{"compound": "ZrO2 + 6.25 at.% Al + 6.25 at.% Ta (cation basis), orthorhombic Pbca, antipolar", "system": "clamped to the polar phase's (001) plane at +2% biaxial strain, in its own lowest orientation, one quasi-random Zr28Al2Ta2O64 cell", "method": "HSE06 on r2SCAN+rVV10 geometries", "remark": "not checked against measurements", "calculated band-gap energy (counting any defect levels) [eV]": 5.0}
{"compound": "tetragonal P42/nmc Hf0.75Zr0.25O2 with Si substituting 3.12% of the cations", "system": "stress-free, one quasi-random Hf23Zr8SiO64 cell", "method": "HSE06", "remark": "not checked against measurements; the tetragonal cell is distorted, and is tetragonal only on average", "calculated band-gap energy (counting any defect levels) [eV]": 5.8}
{"compound": "monolayer GaSe supported by a polar CuBiP2Se6 monolayer", "system": "√3×√3 on 1×1 cells, rotated by 30°, the polar layer strained to fit, the polar layer's dipole away from GaSe, which lies on its side without the Cu", "method": "optB86b-vdW", "remark": "not checked against measurements", "calculated band-gap energy [eV]": 1.1}
{"compound": "La-doped wurtzite Zn0.67Mg0.33O with La on 4.17% of cation sites and charge-compensating vacancies on 2.08% of cation sites", "system": "stress-free, one quasi-random Zn29Mg16La2O48 cell, lowest unconstrained path found for polarization reversal in 48 formula units", "method": "HSE06 on r2SCAN+rVV10 geometries", "calculated band-gap energy (at the transition state) [eV]": 3.4}
{"compound": "polar Pca2₁ phase of Hf0.5Zr0.5O2 with 6.25 cat.% Ba and compensating vacancies on 3.12% of O sites", "system": "clamped to the polar phase's (111) plane at +2% biaxial strain, in its own lowest orientation, one quasi-random Hf15Zr15Ba2O62 cell", "method": "HSE06 on r2SCAN+rVV10 geometries", "remark": "not checked against measurements; the best-oriented polar phase is strongly distorted", "calculated band-gap energy (counting any defect levels) [eV]": 5.3}
{"compound": "Hf0.5Zr0.5O2 + 3.12 at.% Ca + 6.25 at.% Ta (cation basis), orthorhombic Pbca, antipolar", "system": "stress-free, one quasi-random Zr15Hf14Ta2CaO64 cell", "method": "HSE06 on r2SCAN+rVV10 geometries", "remark": "not checked against measurements", "calculated band-gap energy (counting any defect levels) [eV]": 5.3}
{"compound": "perovskite SrZrO3 with 1 Sc for Zr and 1 interstitial H in 8 formula units", "system": "lowest arrangement found, stress-free, space group P1", "method": "r2SCAN+rVV10", "remark": "not checked against measurements", "calculated band-gap energy [eV]": 4.2}
{"compound": "ZnO in the NaCl (B1) structure containing 8.33% sodium and 8.33% yttrium on the metal sites", "system": "stress-free, one quasi-random Zn40Na4Y4O48 cell", "method": "PBEsol", "remark": "the same calculation in HSE06 missed its lab check", "calculated band-gap energy (counting any defect levels) [eV]": 1.3}
{"compound": "polar Pca2₁ phase of HfO2 with 6.25 cat.% In and compensating vacancies on 1.56% of O sites", "system": "clamped to the polar phase's (111) plane at +2% biaxial strain, in its own lowest orientation, one quasi-random Hf30In2O63 cell", "method": "HSE06 on r2SCAN+rVV10 geometries", "remark": "not checked against measurements", "calculated band-gap energy (counting any defect levels) [eV]": 5.1}
{"compound": "Li and In co-doped wurtzite ZnO (25% and 25% of cation sites, respectively)", "system": "stress-free, one quasi-random Zn24Li12In12O48 cell", "method": "HSE06 on r2SCAN+rVV10 geometries", "remark": "this method missed its lab check", "calculated band-gap energy (counting any defect levels) [eV]": 2.0}
{"compound": "Zn and Ti co-doped wurtzite AlN (8.33% and 8.33% of cation sites, respectively)", "system": "(0001) film at -1% biaxial strain, one quasi-random Al40Zn4Ti4N48 cell, uniform polarization reversal through the layered hexagonal structure", "method": "HSE06 on r2SCAN+rVV10 geometries", "calculated band-gap energy (at the transition state) [eV]": 2.4}
{"compound": "polar Pca2₁ phase of Hf0.5Zr0.5O2 with 6.25 cat.% Lu and compensating vacancies on 1.56% of O sites", "system": "(001) film at 0% biaxial strain, one quasi-random Hf15Zr15Lu2O63 cell, uniform polarization reversal through the tetragonal structure", "method": "HSE06 on r2SCAN+rVV10 geometries", "calculated band-gap energy (at the transition state) [eV]": 5.4}
{"compound": "antipolar orthorhombic (Pbca) HfO2 with Lu on 6.25% of the cation sites and compensating vacancies on 1.56% of the O sites", "system": "clamped to the polar phase's (001) plane at -2% biaxial strain, in its own lowest orientation, one quasi-random Hf30Lu2O63 cell", "method": "HSE06 on r2SCAN+rVV10 geometries", "remark": "not checked against measurements", "calculated band-gap energy (counting any defect levels) [eV]": 5.1}
{"compound": "layered hexagonal (held flat) ZnO with Ca on 8.33% of the cation sites", "system": "clamped to the wurtzite phase's (0001) plane at +2% biaxial strain, one quasi-random Zn44Ca4O48 cell", "method": "LDA", "remark": "the same calculation in HSE06 missed its lab check", "calculated band-gap energy (counting any defect levels) [eV]": 1.4}
{"compound": "polar orthorhombic (Pca21) Hf0.5Zr0.5O2 with Sr on 3.12% of the cation sites and compensating vacancies on 1.56% of the O sites", "system": "(001) film at +2% biaxial strain, one quasi-random Zr16Hf15SrO63 cell, uniform polarization reversal with the polar and spacer layers swapping roles", "method": "HSE06 on r2SCAN+rVV10 geometries", "calculated band-gap energy (at the transition state) [eV]": 5.1}
{"compound": "polar Pca2₁ phase of HfO2 with 6.25 cat.% Nd and compensating vacancies on 1.56% of O sites", "system": "clamped to the polar phase's (111) plane at 0% biaxial strain, in its own lowest orientation, one quasi-random Hf30Nd2O63 cell", "method": "HSE06 on r2SCAN+rVV10 geometries", "remark": "not checked against measurements; 4f levels left out", "calculated band-gap energy (counting any defect levels) [eV]": 4.9}
{"compound": "P21/c HfO2 co-doped with 6.25% Gd on the cation sublattice and 3.12% F on the anion sublattice", "system": "stress-free, one quasi-random Hf30Gd2O62F2 cell", "method": "HSE06 on r2SCAN+rVV10 geometries", "remark": "not checked against measurements; 4f levels left out", "calculated band-gap energy (counting any defect levels) [eV]": 5.8}
{"compound": "(111) MgO/ZnO superlattice in the rock-salt structure", "system": "3 and 1 cation planes in turn, stress-free, space group R-3m", "method": "r2SCAN+rVV10", "remark": "not checked against measurements", "calculated band-gap energy [eV]": 4.2}
{"compound": "polar orthorhombic (Pca21) ZrO2 with Ba on 6.25% of the cation sites and Nb on 12.5% of the cation sites", "system": "stress-free, one quasi-random Zr26Nb4Ba2O64 cell, lowest unconstrained path found for polarization reversal in 32 formula units", "method": "HSE06 on r2SCAN+rVV10 geometries", "calculated band-gap energy (at the transition state) [eV]": 4.0}
{"compound": "cation-codoped polar orthorhombic ZrO2 containing Y (9.38% of cation sites) and V (9.38% of cation sites)", "system": "stress-free, one quasi-random Zr26Y3V3O64 cell, uniform polarization reversal with oxygen crossing the cation planes, through Pbcm", "method": "HSE06 on r2SCAN+rVV10 geometries", "remark": "the polar phase is strongly distorted", "calculated band-gap energy (at the transition state) [eV]": 3.3}
{"compound": "Gd-doped antipolar orthorhombic Pbca Hf0.25Zr0.75O2 with 6.25% Gd on the cation sites and 1.56% charge-compensating O vacancies on the O sites", "system": "stress-free, one quasi-random Zr23Hf7Gd2O63 cell", "method": "r2SCAN+rVV10", "remark": "not checked against measurements; 4f levels left out", "calculated band-gap energy (counting any defect levels) [eV]": 3.9}
{"compound": "polar Pca2₁ phase of HfO2 with 12.5 cat.% Y and compensating vacancies on 3.12% of O sites", "system": "(111) film at -2% biaxial strain, one quasi-random Hf28Y4O62 cell, uniform polarization reversal with oxygen crossing the cation planes, through Pbcm", "method": "HSE06 on r2SCAN+rVV10 geometries", "calculated band-gap energy (at the transition state) [eV]": 4.9}
{"compound": "monoclinic Hf0.5Zr0.5O2 (P21/c) alloyed with Ca and Ta at 6.25% and 12.5% of the metal sites, respectively", "system": "stress-free, one quasi-random Hf13Zr13Ta4Ca2O64 cell", "method": "HSE06", "remark": "not checked against measurements", "calculated band-gap energy (counting any defect levels) [eV]": 5.2}
{"compound": "polar o-phase ZrO2 (Pca21, No. 29) with S at an anion-site fraction of 1.56%", "system": "stress-free, Zr32O63S cell", "method": "HSE06 on r2SCAN+rVV10 geometries", "remark": "not checked against measurements", "calculated band-gap energy (counting any defect levels) [eV]": 4.5}
{"compound": "bilayer of MoSiGeN4 (N-Si-N-Mo-N-Ge-N from the bottom) on WSi2N4 in AbBcBbA CbBaBbC stacking", "system": "sites lettered from the bottom, anions in capitals, strained to a common lattice", "method": "optB86b-vdW", "remark": "not checked against measurements", "calculated band-gap energy [eV]": 1.3}
{"compound": "Sn-substituted Pca2₁ HfO2, 6.25% of cation sites", "system": "(001) film at 0% biaxial strain, one quasi-random Hf30Sn2O64 cell, uniform polarization reversal with the polar and spacer layers swapping roles", "method": "HSE06 on r2SCAN+rVV10 geometries", "calculated band-gap energy (at the transition state) [eV]": 5.8}
{"compound": "polar orthorhombic (Pca2_1) HfO2, La on 3.12% of cation sites, Y on 3.12% of cation sites, compensating O vacancies on 1.56% of O sites", "system": "stress-free, one quasi-random Hf30LaYO63 cell, uniform polarization reversal through the tetragonal structure", "method": "HSE06 on r2SCAN+rVV10 geometries", "remark": "the tetragonal structure is distorted", "calculated band-gap energy (at the transition state) [eV]": 5.6}
{"compound": "monoclinic (P21/c) ZrO2 with Ge on 6.25% of the cation sites and Ti on 6.25% of the cation sites", "system": "stress-free, one quasi-random Zr28Ge2Ti2O64 cell", "method": "LDA", "remark": "not checked against measurements", "calculated band-gap energy (counting any defect levels) [eV]": 3.0}
{"compound": "B3-type AlN with cation-site occupancies of 4.17% In and 4.17% Y", "system": "stress-free, one quasi-random Al44In2Y2N48 cell", "method": "r2SCAN+rVV10", "remark": "the same calculation in HSE06 missed its lab check", "calculated band-gap energy (counting any defect levels) [eV]": 3.6}
{"compound": "cation-codoped polar orthorhombic Hf0.5Zr0.5O2 containing Sr (6.25% of cation sites) and W (6.25% of cation sites)", "system": "stress-free, one quasi-random Hf14Zr14Sr2W2O64 cell, uniform polarization reversal through the tetragonal structure", "method": "HSE06 on r2SCAN+rVV10 geometries", "calculated band-gap energy (at the transition state) [eV]": 4.2}
{"compound": "cation-codoped polar orthorhombic ZrO2 containing Sr (6.25% of cation sites) and W (6.25% of cation sites)", "system": "stress-free, one quasi-random Zr28Sr2W2O64 cell", "method": "HSE06", "remark": "not checked against measurements", "calculated band-gap energy (counting any defect levels) [eV]": 4.2}
{"compound": "S-doped monoclinic HfO2 (P21/c) with S on 3.12% of anion sites", "system": "stress-free, Hf32O62S2 cell", "method": "HSE06", "remark": "not checked against measurements", "calculated band-gap energy (counting any defect levels) [eV]": 4.1}